Vacancy-mediated migration of lithium in niobium mononitride (NbN) (P-6m2) (on Nb's site, paired with a vacancy of Nb) was studied in r2SCAN meta-GGA (remark: not checked against measurements; activation energies built on it missed their lab check), where its migration barrier (within the (001) plane) equals 2.05 eV, its upper bound on the migration barrier (in all three dimensions) equals 3.94 eV and its top of the highest hop in which the guest moves (above the lowest guest-vacancy pair) equals 0.39 eV.

The 90 O atoms in amorphous gallium zinc oxide with an atomic Ga:Zn ratio of 1:1 (defect-free, quenched sample 8) was studied in HSE06 on r2SCAN geometries (remark: such values missed their lab check; a learned potential made the glass), where its mean size of the quadrupole coupling C_Q of ¹⁷O (over all) equals 4.35 MHz, its mean size of the quadrupole coupling C_Q of ¹⁷O (over the 53 bonded to 3 metals) equals 5.17 MHz and its mean size of the quadrupole coupling C_Q of ¹⁷O (over the 35 bonded to 4 metals) equals 3.03 MHz.

Within B2GP-PLYP-D3(BJ)//ωB97X-D3(BJ), the gas-phase dissociative ionization e⁻ + NbCl5(PMe3) → NbCl5 + PMe3⁺ + 2 e⁻ (remark: not checked against measurements) is found to have a thermochemical threshold energy at 0 K of 9.17 eV.

The band of the C-C stretch of CH3 bonded to C (mixed with the rock of CH3 bonded to C; one mode per cell) at the reacting site after the step O-H* + Ru(EtCp)2 → O-Ru(EtCp)* + EtCpH on hydroxylated α-Al2O3(0001), with 15.3 bridging OH per nm² (1.4 nm² cell) was studied in rev-vdW-DF2 (remark: not checked against measurements; the product may have lower forms), where its infrared intensity (per cell, field normal to the surface) equals 0.0 km/mol.

Intact adsorbed SiHCl3 on hydroxylated wurtzite ZnO(0001), with 5.6 bridging OH per nm² (coverage 0.92 per nm²) was studied in r2SCAN on r2SCAN+rVV10 geometries (remark: the slab has an unscreened polarization field; at best metastable, as a reacted form is lower; a bond of the surface opens), where its shift of the vacuum level by the adsorbate (relative to the adsorbate-free surface) equals 1.67 eV.

An O atom (bonded to 1 Ga and 2 Zn; 3.57 Å from the defect) at an O vacancy holding one H (charge -1; as H on metal; the missing O was bonded to 1 In, 1 Ga and 1 Zn; nearest metals Zn at 2.2 Å, Ga at 2.2 Å, In at 2.5 Å, Ga at 2.8 Å and Zn at 3.1 Å) in amorphous In-Ga-Zn oxide (In:Ga:Zn = 1:4:1) was studied in LAK on r2SCAN geometries (remark: such values missed their lab check; a learned potential made the glass; it may ionize in a larger cell; metals trap two of the electrons, and in HSE06 such forms are almost never as stable as charge +1; the sign means little, as η is near 1), where its quadrupole coupling C_Q of ¹⁷O equals -3.35 MHz.

The band of the skeletal bend at C bonded to three C and Ru (mixed with the symmetric Ru-C stretch of C bonded to three C and Ru; C-C stretch of CH3 bonded to C; the 2nd highest in wavenumber of 4 such; one mode per cell) at the reacting site after the step O-H* + Ru(EtCp)(dmpd) → O-Ru(dmpd)* + EtCpH (dmpd = 2,4-dimethylpentadienyl) on α-cristobalite SiO2(101) slab bearing 4.9 single silanols (≡Si-OH) per square nanometer of surface (1.6 nm² cell) was studied in rev-vdW-DF2 (remark: such values missed their lab check in r2SCAN+rVV10; the product may have lower forms), where its harmonic wavenumber equals 595 cm-1.

Within r2SCAN meta-GGA, diffusion of interstitial niobium in titanium mononitride (TiN) (Fm-3m) is found to have a Bader charge of Nb (in the lowest state) of 1.79 e, a magnetic moment of Nb (in the lowest state) of 0 μB, a relaxation volume (in the lowest state) of 23.8 Å³ and a shortest Nb-N distance (in the lowest state) of 2.17 Å.

Within r2SCAN+rVV10, the reaction H(surface) + HBr(g) → Br(surface) + H2(g) on 4H-SiC(000-1), with one H on each top C atom, after replacing 3.1 H per nm² by Br (0.98 nm² cell) (remark: this method missed its lab check on metals; on the hexagonally stacked one of this polytype's two terraces) is found to have a mean reaction energy (from zero up to this coverage) of 0.51 eV and a mean reaction energy (from 1.0 per nm² up to this coverage) of 0.52 eV.

the aqueous-phase oxidation of the Si-H bond of an edge Si(OH)-H unit of a Si₁₀ cage cut from crystalline silicon and terminated with H, as on Si(100), by HCl-containing H2O2 (3 further explicit waters, etchant at 1 mol/L, its parts already together, multistep oxidation) was studied in LC-ωPBE-D3(BJ)/SMD//B3LYP-D4 (remark: this method missed its lab check; in ωB97M-V/SMD it lies below a neighboring minimum, so is no barrier from that side), where its Gibbs energy of the second transition state relative to the separated reactants (H transfer, 25 °C) equals 37.3 kJ/mol.

Be on C's site next to Be on C's site in C (Fd-3m) (charge +1, spin 1/2, about Cs symmetry, nucleus: Be with 6 C at 1.60 to 1.97 Å and 1 Be at 1.84 Å, part of the defect, 3.22 Å from the atom with the most spin) was studied in r2SCAN on HSE06 geometries, where its isotropic ⁹Be hyperfine coupling a equals 0.69 MHz, its axial ⁹Be hyperfine coupling b (A∥ = a + 2b) equals -1.02 MHz, its quadrupole coupling eQVzz/h of ⁹Be equals 1.70 MHz and its net spin on the atom (in its Voronoi cell) equals 0.020 electrons.

Within HSE06-D3(BJ) on r2SCAN+rVV10 geometries, AbC AcB-stacked HfSSe on SnS2, with HfSSe ordered S-Hf-Se from the bottom (sites lettered from the bottom, anions in capitals, strained to a common lattice) (remark: not checked against measurements) is found to have an electrostatic potential step (vacuum above minus below) of 0.6 mV.

Within HISS, Ta_Hf–H_i in hafnium zirconate (HfZrO4) (Pc) (net spin 0 μB at charge +2 and 1 μB at charge +1) (remark: one charge is never the lowest (negative U); the pair isn't bound at some charges; such barriers missed their lab check, and real ones can be far lower) is found to have a Marcus capture barrier (electron capture at charge +2) of 0.06 eV.

Within DFT-LDA, antipolar orthorhombic (Pbca) ZrO2 with Al on 6.25% of the cation sites and W on 3.12% of the cation sites (stress-free, one quasi-random Zr29Al2WO64 cell) (remark: not checked against measurements) is found to have a shortest edge of the pseudocubic cell of 4.957 Å, a middle edge of the pseudocubic cell of 5.010 Å and a longest edge of the pseudocubic cell of 5.180 Å.

Within LAK with a full core hole on r2SCAN geometries, an O atom (neighbours Ga at 1.86 Å (which has 4 O), Ga at 1.89 Å (4 O), Ga at 1.95 Å (3 O); 3.18 Å from the defect) at an O vacancy (charge 0; the missing O was bonded to 2 Ga and 1 Zn; nearest metals Zn at 1.6 Å, Ga at 1.7 Å, Ga at 2.4 Å, Ga at 3.1 Å and Ga at 3.2 Å) in amorphous gallium zinc oxide with an atomic Ga:Zn ratio of 2:1 (1 eV broadening, energy scale calibrated to ZnO's measured peak) (remark: such values missed their lab check; a learned potential made the glass) is found to have an onset of the O K-edge absorption (where the cross-section reaches 0.25 Mb) of 532.55 eV, a centroid of the O K-edge absorption (over 528 to 548 eV) of 538.55 eV, a peak energy of the O K-edge absorption (1st of 2 peaks) of 535.4 eV and a peak energy of the O K-edge absorption (2nd of 2 peaks) of 544.8 eV.

Within ωB97X-D3(BJ), gaseous PH2(NiPr2) (name: (diisopropylamino)phosphine) is found to have a P-H distance (center to ligand) of 1.425 Å, a P-N distance of 1.683 Å, a H-P-H angle of 93 degrees and a H-P-N angle of 103 degrees.

RhSi (P213) (B20 structure, in tension along [100], other stresses relaxed) was studied in RPBE (remark: not checked against measurements), where its engineering tensile strain at the peak stress equals 5.0 %.

Within LAK with a full core hole on r2SCAN geometries, an O atom (neighbours Ga at 1.83 Å (which has 4 O), Ga at 1.87 Å (5 O), Ga at 1.88 Å (4 O)) in amorphous gallium zinc oxide with an atomic Ga:Zn ratio of 5:1 (defect-free, quenched sample 4, 1 eV broadening, energy scale calibrated to ZnO's measured peak) (remark: not checked against measurements; a learned potential made the glass) is found to have a peak cross-section of the O K-edge absorption (1st of 2 peaks) of 1.62 Mb and a peak cross-section of the O K-edge absorption (2nd of 2 peaks) of 0.83 Mb.

B_Ge–N_Ge in diamond-cubic germanium (Fd-3m) (net spin 2 μB at charge -2 and 1 μB at charge -3) was studied in DD-r2SCAN (remark: one charge is never the lowest (negative U); the spin is unsure; it has rearranged away from the named sites; the pair isn't bound at some charges), where its mass-weighted displacement ΔQ between the charge states (-2/-3) equals 2.51 amu^½ Å and its largest displacement of an atom between the charge states (-2/-3) equals 0.31 Å.

Within r2SCAN on HSE06 geometries, Al on Hf's site next to interstitial Cu in monoclinic HfO2 (P21/c) (charge -1, spin 1/2, about C1 symmetry, nucleus: Hf with 7 O at 2.04 to 2.27 Å, 4.53 Å from the atom with the most spin) (remark: this charge is never the stable one) is found to have a net spin on the atom (in its Voronoi cell) of 0.017 electrons.

Within ωB97M-V//ωB97X-D3(BJ), the vapor-phase conversion of Mo(CO)5 into MoH(SH)(CO)5 via H2S oxidative addition is found to have a Eckart tunneling factor at the highest transition state (100 °C) of 1, a Eckart tunneling factor at the highest transition state (200 °C) of 1, a Eckart tunneling factor at the highest transition state (300 °C) of 1 and a Eckart tunneling factor at the highest transition state (400 °C) of 1.

Within transition-state theory on ωB97M(2)//PBE0-D3(BJ), the gas-phase reaction Y(NMe2)3 → YH(NMe2)2 + MeN=CH2 (remark: not checked against measurements; the saddle lies below the separated products) is found to have a log10 of the high-pressure rate constant in s⁻¹ (200 °C) of -1.5 and a log10 of the high-pressure rate constant in s⁻¹ (300 °C) of 2.1.

gaseous Sb(OH)3 (name: trihydroxoantimony) was studied in binary-encounter-Bethe (BEB) theory on G0W0 levels//ωB97X-D3(BJ) (remark: not checked against measurements), where its total electron-impact ionization cross section at 12 eV equals 0.171 Å², its total electron-impact ionization cross section at 15 eV equals 1.19 Å², its total electron-impact ionization cross section at 20 eV equals 3.25 Å², its total electron-impact ionization cross section at 30 eV equals 6.35 Å², its total electron-impact ionization cross section at 50 eV equals 9.16 Å² and its total electron-impact ionization cross section at 70 eV equals 9.97 Å².

Al(CH3CH(CH2)CH3)2(Me-amd) adsorbed on Al/Cu-terminated η2-CuAl(001) (axes b < c < a) (Me-amd: N,N'-dimethylacetamidinate) was studied in r2SCAN+rVV10//rev-vdW-DF2 (remark: the same calculation in rev-vdW-DF2 missed its lab check on binding energies; some starts fell apart, so it may be short-lived), where its harmonic free energy of adsorption at 10 Pa (200 °C) equals -0.33 eV, its harmonic free energy of adsorption at 10 Pa (300 °C) equals 0.04 eV and its harmonic free energy of adsorption at 10 Pa (400 °C) equals 0.41 eV.

Within r2SCAN meta-GGA, Ti dissolved in niobium disilicide (NbSi2) (P6222) (rich limits set by the pure elements or spontaneous vacancies, ignoring other compounds) (remark: this method missed its lab check; this route is in doubt) is found to have an equilibrium activation energy of diffusion by Nb vacancies, from its most stable site (Nb-rich) of 8.66 eV and an equilibrium activation energy of diffusion by Nb vacancies, from its most stable site (Si-rich) of 7.06 eV.

wurtzite Zn0.67Mg0.33O with 4.17% of the anions replaced by Se (stress-free, one quasi-random Zn32Mg16O46Se2 cell) was studied in HSE06 hybrid DFT (remark: not checked against measurements), where its lattice constant a equals 3.286 Å and its lattice constant c equals 5.231 Å.

Cr_Si in disilicon dinitride oxide (Si2N2O) (Cmc21) (charge -1, spin 3/2, about C1 symmetry, nucleus: Cr with 1 O at 1.84 Å and 3 N at 1.91 to 1.92 Å, part of the defect and with the most spin) was studied in PBEsol on HSE06 geometries, where its net spin on the atom (in its Voronoi cell) equals 2.650 electrons.

Within B2GP-PLYP-D3(BJ)//ωB97X-D3(BJ), the gas-phase ion-pair formation e⁻ + Si(OMe)3(Me-amd) → Si(OMe)3⁺ + Me-amd⁻ + e⁻ (Me-amd: N,N'-dimethylacetamidinato) (remark: not checked against measurements) is found to have a thermochemical threshold energy at 0 K of 8.70 eV.

in-plane Zn diffusion at the Rh(111)/TiN(111) coincidence interface (Ti-terminated TiN) (matched at 16:13 surface cells, rotated by 13.9°, TiN strained by -0.4% and -0.4%) was studied in r2SCAN meta-GGA (remark: this method missed its lab check; an idealized interface; metastable, as the host can rebuild around the defect), where its segregation energy from its most stable site in bulk Rh (negative if bound) equals -0.15 eV.

a freestanding (111)-oriented Hf0.5Zr0.5O2 thin film 6 cation layers thick, cut from the ferroelectric orthorhombic Pca2_1 phase (polar axis c, Hf and Zr in alternate planes, with 1 × (OH⁻ added on the positive face and H⁺ added on the negative face), doped with 2 Gd for Hf and 1 O vacancy per 45 Å² cell, dopants in the outermost cation layer at the polarization's positive face) was studied in r2SCAN+rVV10 (remark: not checked against measurements; includes a lasting rearrangement of the host; sensitive to the arrangement of H; the k-mesh can miss a band edge; 4f levels left out), where its ionisation energy (polarization's positive face) equals 6.02 eV, its ionisation energy (polarization's negative face) equals 6.28 eV, its electron affinity (polarization's positive face) equals 1.62 eV, its electron affinity (polarization's negative face) equals 1.88 eV and its calculated band gap (counting any surface states) equals 4.4 eV.

Within r2SCAN meta-GGA, Zr impurity at the Σ5 (210)[001] symmetric tilt grain boundary in face-centered cubic Rh (substituting on the most open Rh site, one solute atom per 0.81 nm²) (remark: this method missed its lab check) is found to have a segregation energy from a substitutional site in bulk Rh (negative if bound) of -0.62 eV.

Within r2SCAN on HSE06 geometries, In_Si–Se_Si in diamond cubic elemental silicon (charge 0, spin 1/2, about C3v symmetry, nucleus: Si with 4 Si at 2.36 Å, 3.71 Å from the atom with the most spin, mean of 6 alike) (remark: probably depends on the cell's size; the isotropic part lacks core polarization) is found to have an isotropic ²⁹Si hyperfine coupling a of -16.8 MHz and an axial ²⁹Si hyperfine coupling b (A∥ = a + 2b) of -0.91 MHz.